Simulation summary

Crystal; Space group; Case; Theory; Remark; Result
single In atom adsorbed on the H-passivated Si(100)-2×1 surface with one H per dimer atom; -; -; HSE06+D3(BJ)//r²SCAN+rVV10; "the same calculation in r2SCAN+rVV10 missed its lab check on metal adatoms; D3's coefficients switch near this geometry; may depend on the cell and k-mesh"; adsorption energy referenced to the isolated gas-phase atom (negative if bound) -1.281 eV
beta-silicon nitride; -; Ti_Si-Ge_Si pair, charge 0, atom: Ti with 4 N at 1.87 to 1.89 Å, part of the defect; r²SCAN; -; ground-state Bader charge of Ti 2.05 e
Ge(111), with one H on each top Ge atom; -; etch step (*Ge)SiH2F + HF(g) → *GeH + SiH2F2(g) (HF breaking the last Si-Ge back bond), 1.25 nm² cell; r²SCAN+rVV10; not checked against measurements; "ΔE_ads prior to reaction (< 0 when bound) -0.32 eV; ΣE(isolated products) − ΣE(isolated reactants) -1.17 eV; energy of the adsorbed products relative to the separated reactants -1.29 eV; desorption energy of the gas-phase product 0.12 eV"
rhodium; Fm-3m; random distribution of Re on the Rh sublattice, c = 2.9/100 per lattice site, no phonons, direction-averaged; LDA + Kubo-Greenwood on PBEsol geometries; -; "residual resistivity ρ0 5.0 μΩ cm; ratio of residual resistivity ρ0 to defect content 1.7 μΩ cm per % of sites"
second transition state in the aqueous cleavage of the Si-O bond of Si(NH2)2(OH)-OSiH3 (a cluster model of silicon oxynitride) by HF2⁻ with NH4⁺; -; "3 further explicit waters, etchant at 1 mol/L, its parts already together, associative path; at this point: H transfer"; ωB97M-V/SMD//B3LYP-D4; -; "Wiberg bond index (WBI) for the Si-O bond to the departing group 0.68; intrinsic atomic orbital partial charge on the central silicon atom 1.89 e; intrinsic atomic orbital (IAO) charge of the departing oxygen -1.02 e"
CdSe; P63mc; wurtzite structure, in tension along [0001], other stresses relaxed; r²SCAN; -; "transverse strain perpendicular to the loading direction and to [2-1-10] at 1% tensile strain -0.3 %; transverse strain perpendicular to the loading direction and to [2-1-10] at 2.5% tensile strain -0.8 %; transverse strain perpendicular to the loading direction and to [2-1-10] at 5% tensile strain -1.5 %; transverse strain perpendicular to the loading direction and to [2-1-10] at 7.5% tensile strain -2.2 %; transverse strain perpendicular to the loading direction and to [2-1-10] at 10% tensile strain -2.7 %; transverse strain perpendicular to the loading direction and to [2-1-10] at 12.5% tensile strain -3.2 %"
short-circuited Pt(111)/ZrO2(001)/Pt(111) capacitor with a polar Pca2_1 film; -; 8 cation layers, mismatch taken up by straining the fcc Pt, abrupt interfaces, no domain walls, P = 0 taken at cubic fluorite; RPBE on r²SCAN+rVV10 geometries; "the same calculation in r2SCAN+rVV10 missed its lab check; the electrode is strained by up to 5.3%; an electrode reconstructed; includes any change in the interface's bonding"; change in electron barrier height on polarisation reversal (pointing away from the electrode minus towards it) -0.41 eV
aqueous-phase Si–O bond cleavage of Si(NH2)2(OH)–OSiH3 (silicon oxynitride cluster) by OH⁻ in the presence of N(CH3)4⁺; -; associative route in 1 M pre-associated etchant with 3 extra explicit solvent waters; PBE0-D3(BJ)/SMD//B3LYP-D4; this method missed its lab check; "Gibbs energy of activation at 25 °C taken as the largest increase from the reactants or any preceding minimum 55.0 kJ mol⁻¹; base-10 logarithm of the per-bond Eyring rate in s⁻¹ at 25 °C and a pre-associated etchant concentration of 1 mol L⁻¹ 3.1"
fluorinated α-Al2O3(0001), with 15.3 bridging F per nm², then modified (O replaced by 2 F: 2.9 per nm²); -; recoil ejection of AlF from the surface, kick along the outward normal to the group AlF as a whole, which has 5 Al-F bonds to the surface and whose Al lies 1.35 Å below the highest atom, 1.37 nm² cell at 0 K, one trajectory after a recoil of 6.767 eV, the departing fragment being the kicked atoms with any ligands that hung on them, less any that have broken away; r²SCAN molecular dynamics; may be off, as the trajectory didn't conserve energy well; "force pulling the departing fragment back at t = 164.28 fs 2.13 eV/Å; force pulling the departing fragment back at t = 221.28 fs 0.23 eV/Å"
amorphous In-Ga-Zn-O (In:Ga:Zn = 1:1:4); -; "Zn atom (bonded to 4 O; 2.35 Å from the defect) at interstitial H (charge -1; as H on metal; nearest metals In at 1.8 Å, In at 2.1 Å, Zn at 2.2 Å, Zn at 2.4 Å and Zn at 3.2 Å)"; HSE06 on r²SCAN geometries; "such values missed their lab check; a learned potential made the glass; usually not the lowest form at this charge"; ⁶⁷Zn C_Q -19.6 MHz
amorphous Ga-Zn mixed oxide with a molar Ga-to-Zn ratio of 5:1; -; "O atom (bonded to 4 Ga; 3.43 Å from the defect) at interstitial H (charge +1; as a hydroxyl; nearest metals Ga at 2.3 Å, Ga at 2.8 Å, Ga at 2.9 Å, Zn at 2.9 Å and Ga at 3.1 Å)"; HSE06 on r²SCAN geometries; "such values missed their lab check; a learned potential made the glass"; ¹⁷O QCC (C_Q) 3.82 MHz
α-quartz SiO2(0001) with 9.7 geminal silanols per nm²; -; etch step (*O)2Si(OH)2 + HF(g) + NH3(g) → (*O)SiF(OH)2 + *OH + NH3(g) (HF breaking the Si-O back bond, with NH3 as the proton's relay), 1.44 nm² cell; HSE06-D3(BJ)//r²SCAN+rVV10; "r2SCAN+rVV10 missed its lab check on barriers; a lower path may exist"; intrinsic activation energy (relative to the adsorbed reactant) 1.63 eV
diffusion of the interstitial H along the coincidence interface of Al-terminated θ-CuAl2(001) with O-terminated α-quartz SiO2(0001); -; 3:5 coincidence cell, rotation angle 15°, SiO2 strained by 3.5% and -0.4%; PBEsol; "the same calculation in r2SCAN missed its lab check; an idealized interface"; segregation energy relative to the same defect in bulk CuAl2 (negative = favourable) -0.68 eV
pristine Mo(110); -; "O atom (bonded to C and Si, and to Mo of the surface; one of 3 alike) of intact adsorbed Si(nPr)(OMe)3, adsorption density 0.65 nm⁻²"; RPBE ΔSCF on r²SCAN+rVV10 geometries; "not checked against measurements; at best metastable, as a reacted form is lower"; core-level O 1s binding-energy shift (relative to O bonded to C and Si in gaseous Si(nPr)(OMe)3, after adding the adsorbate-free surface's work function) 0.17 eV
O vacancy decorated with NH near the interface of amorphous SiO2 on amorphous InGaZnO4; -; within non-crystalline InGaZnO4, 2.2 Å from interface no. 1; r²SCAN; "one site in one model; a metastable level in HSE06; the glass itself may hold the carrier; the passivant doesn't stay bonded at the defect; the defect moves or rebonds away from this site; includes a wider rearrangement of the stack; an unsure charge correction; the same calculation in HSE06 missed its lab check"; "Fermi level above the amorphous InGaZnO4 VBM at which charge states +5 and +4 have equal formation energy 0.79 eV; Fermi level above the amorphous InGaZnO4 VBM at which charge states +4 and +3 have equal formation energy 1.24 eV"
Si–Si bond oxidation by H2O2 in water (Si(OH)3-Si(SiH3)2GeH3 cluster model of SiGe); -; 3 extra explicit H2O, [etchant] = 1 M, multistep oxidation pathway; LC-ωPBE-D3(BJ)/SMD//B3LYP-D4; this method missed its lab check; "ΔG(separated reactants → reactant complex) at 25 °C 15.7 kJ mol⁻¹; Gibbs free energy of the intermediate (adduct) relative to the separated reactants at 25 °C 75.8 kJ mol⁻¹; relative Gibbs energy of TS2 at 25 °C (forming Si-O, breaking Si-Si and O-O, transferring H, separated reactants = 0) 128.6 kJ mol⁻¹; ΔG of the product complex vs. separated reactants (25 °C) -488.6 kJ mol⁻¹"
dissociation of Ta(CH3O)(NH3)* into Ta(CH3O)(NH2)* and H* on N-terminated ε-TaN(10-11); -; -; r²SCAN+rVV10//rev-vdW-DF2; this method puts whole depositions too far uphill; reaction energy for separately adsorbed reactants and products -1.64 eV
Sb on Si's site with added H near the interface of nitrided SiO2 on the polar faces of 4H-SiC; -; 3.1 Å from interface 1 into the 4H-SiC, Si-face (0001) 4H-SiC in contact with nitrided SiO2; HSE06; "one site in one model; its depth differs with its charge; this method missed its lab check"; isotropic C-13 hyperfine coupling of the atom with the most spin at charge state +1 87.6 MHz
reaction H2* → 2 H* on Al-terminated Al3Ti(110) precovered with 3.6 N(CH3)2 per nm²; -; surface cell area 1.4 nm²; optB88-vdW//rev-vdW-DF2; "the same calculation in rev-vdW-DF2 missed its lab check on clean surfaces' barriers; DFT didn't follow the whole path"; "reaction barrier measured from the adsorbed reactant 0.54 eV; reverse reaction barrier with respect to separately adsorbed products 1.22 eV; transition-state energy referenced to the vapour-phase reactant 0.44 eV"
reaction N2H4* → 2 NH2* on Ir(111) precovered with 2.5 Me-amd per nm²; -; 1.61 nm² cell, Me-amd: N,N'-dimethylacetamidinate; optB88-vdW//rev-vdW-DF2; not checked against measurements; reaction energy for separately adsorbed reactants and products -0.91 eV
the reaction Al(CH3)F* → Al(CH3)* + F* on Al/Ru-terminated RuAl(110); -; -; harmonic transition-state theory on RPBE//rev-vdW-DF2; -; "log10(kf/s⁻¹) at 200 °C 8.6; log10(kf/s⁻¹) at 300 °C 9.6; log10(kf/s⁻¹) at 400 °C 10.3; lg(k_rev/s⁻¹) at 300 °C, site-normalised, unit coverages 13.1"
RuOF4* → RuOF3* + F* on Ru(0001) precovered with 23.6 B/nm²; -; surface cell area 1.02 nm²; RPBE//rev-vdW-DF2; "the layer has a lower arrangement that the search missed; the search may have missed a lower arrangement of the layer; it binds differently on the clean surface"; transition-state destabilization relative to the clean surface, both energies referenced to the gas (positive = less stable) -0.48 eV
a Ga vacancy near the interface of SiO2 on the polar faces of GaN; -; 1.2 Å into the GaN from interface 2, the N face, (000-1), of GaN against SiO2, at a site bonded to 4 N; HSE06; one site in one model; "total spin magnetisation in charge state +2 1 μ_B; minimum N–N distance across the vacancy (q = +2) 1.16 Å; max. Hirshfeld spin per atom (N, q = +2) 0.55 μ_B"
Al(C2H5)(EtCp) adsorbed on Al-terminated NiAl(100); -; -; rev-vdW-DF2; "an adsorbate's ring lies on the surface, and has nearly left its metal; some starts fell apart, so it may be short-lived"; "net QTAIM charge on the adsorbate -2.29 e; work function shift on adsorption at 1 adsorbate per 1.49 nm² 0.10 eV; harmonic ν_max of the adsorbate 2991 cm^-1"